First-principles data

glassy InGaZnO4, O atom (bonded to 2 In and 2 Ga; 3.01 Å from the defect) at interstitial H (charge -1; as H on metal; nearest metals In at 1.7 Å, Ga at 2.4 Å, In at 2.6 Å, In at 3.1 Å and In at 3.2 Å) | HSE06 on r2SCAN geometries (remark: such values missed their lab check; a learned potential made the glass; usually not the lowest form at this charge) | ¹⁷O C_Q 2.02 MHz